- hexagonal Ca₃SSe₂(11-20) (#187), 8.2 Å thick film: GGA-PBE mean nearest-neighbour distance 2.794 Å, film thickness (nucleus to nucleus) 6.300 Å, closest atom–atom distance 2.709 Å
- InBSb2 (P3m1), (11-20) surface, 4.0 Å film: GGA-PBEsol mean nearest-neighbour distance 2.349 Å, film thickness (nucleus to nucleus) 3.069 Å, closest atom–atom distance 2.199 Å
- rhombohedral Li₂RhPtGa₄(10-10) (#166), 3.8 Å thick film: GGA-PBE mean nearest-neighbour distance 2.544 Å, film thickness (nucleus to nucleus) 3.815 Å, closest atom–atom distance 2.435 Å
- monoclinic PtNiAl₂(100) (#4), 4.7 Å thick film: GGA-PBEsol mean nearest-neighbour distance 2.431 Å, film thickness (nucleus to nucleus) 3.028 Å, closest atom–atom distance 2.421 Å
- tetragonal In₂GaSb₃(100) (#119), 6.9 Å thick film: GGA-PBE mean nearest-neighbour distance 2.790 Å, film thickness (nucleus to nucleus) 5.250 Å, closest atom–atom distance 2.696 Å
- Fe₂Co, (010) thin film, ≈8-Å-thick layer, film plane {110} in the underlying cubic frame, outermost Fe exchanged for Al: GGA-PBEsol mean nearest-neighbour distance 2.359 Å, out-of-plane distance between the outermost atoms 6.341 Å, separation between a replacement atom and the closest atom in the rest of the thin film 2.331 Å
- trigonal Sc₂VN₃(10-10) (#164), 13.3 Å thick film: GGA-PBE mean nearest-neighbour distance 2.082 Å, film thickness (nucleus to nucleus) 12.20 Å, closest atom–atom distance 1.856 Å
- RbZrFeAs2 (I-4m2), (100) surface, 8.4 Å film: GGA-PBEsol mean nearest-neighbour distance 2.660 Å, film thickness (nucleus to nucleus) 6.633 Å, closest atom–atom distance 2.315 Å
- rhombohedral ordered Ga₀.₅Al₀.₅Sb(11-20) (#160), 6.5 Å thick film: GGA-PBEsol mean nearest-neighbour distance 2.655 Å, film thickness (nucleus to nucleus) 4.891 Å, closest atom–atom distance 2.637 Å
- tetragonal SrPtGe₃(100) (#107), 6.7 Å thick film: GGA-PBEsol mean nearest-neighbour distance 2.627 Å, film thickness (nucleus to nucleus) 4.701 Å, closest atom–atom distance 2.430 Å
- tetragonal TaP(110) (#109), 7.0 Å thick film: GGA-PBEsol mean nearest-neighbour distance 2.445 Å, film thickness (nucleus to nucleus) 6.129 Å, closest atom–atom distance 2.365 Å
- orthorhombic NaBiS₂(100) (#43), 10.2 Å thick film: GGA-PBE mean nearest-neighbour distance 2.686 Å, film thickness (nucleus to nucleus) 8.011 Å, closest atom–atom distance 2.577 Å
- tetragonal Ti₂CN(110) (#123), 8.6 Å thick film: GGA-PBE mean nearest-neighbour distance 2.076 Å, film thickness (nucleus to nucleus) 6.559 Å, closest atom–atom distance 1.987 Å
- monoclinic ordered Hf₀.₅Zr₀.₅Se₂(010) (#11), 7.9 Å thick film: r²SCAN mean nearest-neighbour distance 2.552 Å, film thickness (nucleus to nucleus) 7.071 Å, closest atom–atom distance 2.479 Å
- tetragonal ordered PbS₀.₂Se₀.₈(110) (#139), 12.1 Å thick film: GGA-PBEsol mean nearest-neighbour distance 2.857 Å, film thickness (nucleus to nucleus) 9.096 Å, closest atom–atom distance 2.730 Å
- orthorhombic CePtSi₂(001) (#63), 4.2 Å thick film: GGA-PBE mean nearest-neighbour distance 2.590 Å, film thickness (nucleus to nucleus) 2.350 Å, closest atom–atom distance 2.345 Å
- zincblende HgS(110), 12.5 Å thick film: GGA-PBEsol mean nearest-neighbour distance 2.496 Å, film thickness (nucleus to nucleus) 10.77 Å, closest atom–atom distance 2.480 Å
- half-Heusler ZrNiSn(110) (#216), 6.4 Å thick film: GGA-PBEsol mean nearest-neighbour distance 2.560 Å, film thickness (nucleus to nucleus) 4.513 Å, closest atom–atom distance 2.505 Å
- tetragonal PbSi₄Ge₅(100) (#119), 8.1 Å thick film: GGA-PBE (remark: doubtful: the cells may differ in a second way, such as a distortion that only some of them made, so their differences needn't come from the stated change) mean nearest-neighbour distance 2.477 Å, film thickness (nucleus to nucleus) 10.05 Å, closest atom–atom distance 2.389 Å
- trigonal Sc₂AlN₃(10-10) (#164), 5.4 Å thick film: GGA-PBE mean nearest-neighbour distance 1.944 Å, film thickness (nucleus to nucleus) 4.745 Å, closest atom–atom distance 1.818 Å
- orthorhombic ordered PtGe₀.₅Si₀.₅(010) (#26), 18.1 Å thick film: GGA-PBEsol mean nearest-neighbour distance 2.415 Å, film thickness (nucleus to nucleus) 16.57 Å, closest atom–atom distance 2.331 Å
- MgAl2 (Cmcm), (100) surface, 4.2 Å film: GGA-PBE mean nearest-neighbour distance 2.879 Å, film thickness (nucleus to nucleus) 3.033 Å, closest atom–atom distance 2.850 Å
- tetragonal Cd₃SeTe₂(100) (#119), 4.5 Å thick film: GGA-PBEsol mean nearest-neighbour distance 2.654 Å, film thickness (nucleus to nucleus) 2.890 Å, closest atom–atom distance 2.554 Å
- tetragonal TaRuCoAl(110) (#99), 4.4 Å thick film: GGA-PBE mean nearest-neighbour distance 2.485 Å, film thickness (nucleus to nucleus) 2.403 Å, closest atom–atom distance 2.448 Å
- ordered MoSi₀.₅Ge₀.₅, (100) thin film, about 10 Å thick, with niobium in place of the outermost molybdenum: GGA-PBE mean nearest-neighbour distance 2.533 Å, out-of-plane distance between the outermost atoms 8.535 Å, separation between a replacement atom and the closest atom in the rest of the thin film 2.583 Å
- tetragonal ordered MgSn₀.₅Si₀.₅N₂(100) (#82), 7.1 Å thick film: GGA-PBE mean nearest-neighbour distance 1.863 Å, film thickness (nucleus to nucleus) 6.429 Å, closest atom–atom distance 1.716 Å
- rhombohedral ScZnInO₄(11-20) (#160), 3.4 Å thick film: GGA-PBE mean nearest-neighbour distance 1.982 Å, film thickness (nucleus to nucleus) 2.563 Å, closest atom–atom distance 1.921 Å
- β-GaSe, atomically thin sheet, 3L: PBE+D3(BJ) mean nearest-neighbour distance 2.468 Å, out-of-plane distance between the outermost atoms 20.81 Å, average interlayer distance d 7.987 Å
- rhombohedral ordered Cd₀.₅Zn₀.₅Se₀.₅Te₀.₅(11-20) (#160), 8.8 Å thick film: GGA-PBE mean nearest-neighbour distance 2.539 Å, film thickness (nucleus to nucleus) 6.982 Å, closest atom–atom distance 2.413 Å
- tetragonal WCu(110) (#123), 11.2 Å thick film: GGA-PBE mean nearest-neighbour distance 2.589 Å, film thickness (nucleus to nucleus) 9.254 Å, closest atom–atom distance 2.549 Å
- tetragonal Hf₄NbC₅(110) (#139), 4.6 Å thick film: GGA-PBEsol mean nearest-neighbour distance 2.196 Å, film thickness (nucleus to nucleus) 2.266 Å, closest atom–atom distance 2.097 Å
- cuprite-type Ag2O (Pn-3m), (111) surface, 10.7 Å film: LDA mean nearest-neighbour distance 2.012 Å, film thickness (nucleus to nucleus) 9.339 Å, closest atom–atom distance 1.987 Å